Calculated properties

[GAM] Fr2Se [Fm-3m, cubic]: average electron effective mass = 0.24 m0
[DFT (PBEsol)] YBiO4 [C2/c, monoclinic]: average electron effective mass = 0.31 m0
[r2SCAN meta-GGA] K2Ir2Te3Se [Cm] (remark: doubtful): average electron effective mass = 0.30 m0
[r²SCAN+rVV10] ordered WSe0.5Te1.5 [Pmc21, orthorhombic]: average electron effective mass = 0.49 m0